Calculated properties

[r²SCAN+U shifted to the HSE06 gap] CuFe2H2As2O10 [P-1]: refractive index at long wavelengths = 1.90, electronic permittivity = 3.63, refractive index at 589 nm = 1.96, birefringence at long wavelengths = 0.113, birefringence at 589 nm = 0.138, Abbe number = 20
[r²SCAN+rVV10 shifted to the HSE06 gap] NaAuBr4·2H2O [Pnma]: refractive index at long wavelengths = 2.11, electronic permittivity = 4.47, refractive index at 589 nm = 2.49, birefringence at long wavelengths = 0.672, birefringence at 589 nm = 1.102, onset of direct absorption at 1 per μm = 2.21 eV
[r²SCAN+rVV10 shifted to the HSE06 gap] Cs3Pb2I3Br4 [Immm]: refractive index at long wavelengths = 2.05, electronic permittivity = 4.20, refractive index at 589 nm = 2.25, birefringence at long wavelengths = 0.140, birefringence at 589 nm = 0.317, onset of direct absorption at 1 per μm = 2.38 eV
[r²SCAN+U+rVV10 shifted to the HSE06 gap] RbHg2MnCl8 [P-1]: refractive index at long wavelengths = 1.96, electronic permittivity = 3.85, refractive index at 589 nm = 2.08, birefringence at long wavelengths = 0.178, birefringence at 589 nm = 0.242, onset of direct absorption at 1 per μm = 2.32 eV
[r²SCAN shifted to the HSE06 gap] La2Ag2As3 [C2/m]: refractive index at long wavelengths = 4.06, electronic permittivity = 16.5, refractive index at 589 nm = 4.20, birefringence at long wavelengths = 0.391, birefringence at 589 nm = 1.049, onset of direct absorption at 1 per μm = 0.79 eV
[r²SCAN shifted to the HSE06 gap] AgNb3O8 [Ibam]: refractive index at long wavelengths = 2.40, electronic permittivity = 5.78, refractive index at 589 nm = 2.51, birefringence at long wavelengths = 0.106, birefringence at 589 nm = 0.132, Abbe number = 17
[r²SCAN+rVV10 shifted to the HSE06 gap] BaCuTaS4 [P21/m]: refractive index at long wavelengths = 2.46, electronic permittivity = 6.06, refractive index at 589 nm = 2.66, birefringence at long wavelengths = 0.209, birefringence at 589 nm = 0.257, onset of direct absorption at 1 per μm = 2.66 eV
[r²SCAN shifted to the HSE06 gap] Li2CaPaF8 [I-4]: refractive index at long wavelengths = 1.48, electronic permittivity = 2.20, refractive index at 589 nm = 1.49, birefringence at long wavelengths = 0.021, birefringence at 589 nm = 0.022, Abbe number = 88
[r²SCAN shifted to the HSE06 gap] Na4MgU3N8 [R-3m]: refractive index at long wavelengths = 2.48, electronic permittivity = 6.13, refractive index at 589 nm = 2.64, birefringence at long wavelengths = 0.467, birefringence at 589 nm = 0.558, Abbe number = 11
[r²SCAN shifted to the HSE06 gap] LiAc4PtO8 [Cmmm]: refractive index at long wavelengths = 2.21, electronic permittivity = 4.90, refractive index at 589 nm = 1.87, birefringence at long wavelengths = 0.243, birefringence at 589 nm = 0.516, onset of direct absorption at 1 per μm = 1.69 eV
[r²SCAN+U shifted to the HSE06 gap] BiFe2ScO6 [R3]: refractive index at long wavelengths = 2.37, electronic permittivity = 5.60, refractive index at 589 nm = 2.49, birefringence at long wavelengths = 0.072, birefringence at 589 nm = 0.089, Abbe number = 13
[r²SCAN shifted to the HSE06 gap] NaBaMoN3 [C2/c]: refractive index at long wavelengths = 2.66, electronic permittivity = 7.09, refractive index at 589 nm = 3.40, birefringence at long wavelengths = 0.479, birefringence at 589 nm = 1.383, onset of direct absorption at 1 per μm = 2.07 eV
[r²SCAN+rVV10 shifted to the HSE06 gap] CaSnCl4 [C2/m]: refractive index at long wavelengths = 1.93, electronic permittivity = 3.71, refractive index at 589 nm = 1.99, birefringence at long wavelengths = 0.110, birefringence at 589 nm = 0.119, Abbe number = 20
[r²SCAN+U shifted to the HSE06 gap] Sc2GaVO6 [R3]: refractive index at long wavelengths = 2.03, electronic permittivity = 4.11, refractive index at 589 nm = 2.07, birefringence at long wavelengths = 0.057, birefringence at 589 nm = 0.061, Abbe number = 34
[r²SCAN+rVV10 shifted to the HSE06 gap] PbInBr3 [P21/m]: refractive index at long wavelengths = 2.28, electronic permittivity = 5.21, refractive index at 589 nm = 2.45, birefringence at long wavelengths = 0.082, birefringence at 589 nm = 0.105, onset of direct absorption at 1 per μm = 2.76 eV
[r²SCAN shifted to the HSE06 gap] Cu3TeS3Br [R3m]: refractive index at long wavelengths = 2.86, electronic permittivity = 8.18, refractive index at 589 nm = 3.45, birefringence at long wavelengths = 0.199, birefringence at 589 nm = 0.469, onset of direct absorption at 1 per μm = 2.00 eV
[r²SCAN+U shifted to the HSE06 gap] CeGd2TaO7 [Cmcm]: refractive index at long wavelengths = 2.02, electronic permittivity = 4.07, refractive index at 589 nm = 2.05, birefringence at long wavelengths = 0.039, birefringence at 589 nm = 0.047, Abbe number = 38
[r²SCAN shifted to the HSE06 gap] CsAc2F7 [Cmmm]: refractive index at long wavelengths = 1.45, electronic permittivity = 2.11, refractive index at 589 nm = 1.46, birefringence at long wavelengths = 0.005, birefringence at 589 nm = 0.005, Abbe number = 90
[r²SCAN+rVV10 shifted to the HSE06 gap] Fr2LiPmI6 [Fm-3m] (remark: 4f levels left out): refractive index at long wavelengths = 1.97, electronic permittivity = 3.89, refractive index at 589 nm = 2.05, Abbe number = 18, onset of direct absorption at 1 per μm = 4.07 eV, calculated onset above band gap = 0.16 eV
[r²SCAN+rVV10 shifted to the HSE06 gap] K3PmY2Se6 [C2/m]: refractive index at long wavelengths = 2.27, electronic permittivity = 5.15, refractive index at 589 nm = 2.41, birefringence at long wavelengths = 0.122, birefringence at 589 nm = 0.168, Abbe number = 11
[r²SCAN+rVV10 shifted to the HSE06 gap] Nb3TeI7 [P3m1]: refractive index at long wavelengths = 2.97, electronic permittivity = 8.84, refractive index at 589 nm = 3.25, birefringence at long wavelengths = 0.214, birefringence at 589 nm = 0.803, onset of direct absorption at 1 per μm = 1.27 eV
[r²SCAN shifted to the HSE06 gap] MgPtCm2O6 [P21/c]: refractive index at long wavelengths = 2.24, electronic permittivity = 5.02, refractive index at 589 nm = 2.30, birefringence at long wavelengths = 0.034, birefringence at 589 nm = 0.038, Abbe number = 27
[r²SCAN shifted to the HSE06 gap] Zr2TiPt4Sb4 [I-42m]: refractive index at long wavelengths = 3.89, electronic permittivity = 15.1, refractive index at 589 nm = 5.45, birefringence at long wavelengths = 0.069, birefringence at 589 nm = 0.304, onset of direct absorption at 1 per μm = 1.98 eV
[r²SCAN+U shifted to the HSE06 gap] Fe6O7F5 [Pm]: refractive index at long wavelengths = 2.27, electronic permittivity = 5.15, refractive index at 589 nm = 3.38, birefringence at long wavelengths = 0.501, birefringence at 589 nm = 2.192, onset of direct absorption at 1 per μm = 2.09 eV